Simulation summary

Cs2ScInF6 (Fm-3m), (110) surface, 13.4 Å film | PBE | ionization energy 5.52 eV
(110) B2 ScAg surface, 12.2 Å thick layer | LDA | density of states N(E) averaged over approximately EF ± 0.2 eV 1.029 states/eV per atom
Ti3MoN2 (Imm2, #44) | LDA | unit cell dimension a 4.110 Å | unit-cell parameter b 4.115 Å | lattice parameter c 8.471 Å | calculated density 6.203 g/cm3 | mean distance to the closest neighbouring atom 1.998 Å | shortest interatomic distance 1.960 Å
(11-20) Al4AsSb3 surface (R3m, #160), 10.7 Å thick layer | r2SCAN | ionization energy 5.18 eV
Pb2SeS, sheet | HSE06 (remark: doubtful: it includes the strain energy of another functional's geometry) | alloy formation energy referenced to the corresponding PbSe and PbS sheets 1.002 meV atom⁻¹
(110) Li3As surface (Fm-3m, #225), 19.5 Å thick layer | PBE | surface formation energy 0.65 J m-2
Ga4Al2P5As (Cm, #8) | SevenNet-0 (machine-learned potential) | compression modulus 74 GPa
Mg3HgSTe3 (P3m1), (11-20) surface, 8.9 Å film | HSE06@PBE | ionization energy 5.88 eV
ScAlO3 perovskite (Pnma), (001) surface, 9.9 Å film | LDA | calculated lowest direct bandgap 3.486 eV
BiSb3Se2Te4 (Cm, #8), sheet, number of layers: 3 | PBE+D3(BJ) | energy of cleavage 0.43 J m-2
Sc3Al2N5 (Immm, #71) | PBE | unit cell dimension a 3.069 Å | unit-cell parameter b 4.425 Å | lattice parameter c 15.34 Å | calculated density 4.127 g/cm3 | mean distance to the closest neighbouring atom 2.135 Å | shortest interatomic distance 2.095 Å
(11-20) PbSnSb2 surface (R3m, #160), 6.2 Å thick layer | PBE | work function Φ 4.09 eV
CdI2-type FeBr2 (P-3m1), sheet, 4 layers | r2SCAN+rVV10 | density of states N(E) averaged over approximately EF ± 0.2 eV 0.821 states/eV per atom | spin polarisation in the vicinity of the Fermi level -100 % | largest local spin magnetic moment μ_spin 3.573 μB
SnGeBi4Te8 (C2/m, #12) | GLLB-SC | conduction-band effective mass 0.14 m0
(100) In2Te5 surface (I4/m, #87), 12.0 Å thick layer | HSE06 | calculated lowest direct bandgap 1.772 eV
SnGeS2Se2 (Pm, #6) | PBE+D3(BJ) | unit cell dimension a 5.868 Å | unit-cell parameter b 3.635 Å | lattice parameter c 6.309 Å | calculated density 5.102 g/cm3 | mean distance to the closest neighbouring atom 2.528 Å | angle between the a and c axes of the conventional cell 90.10 degrees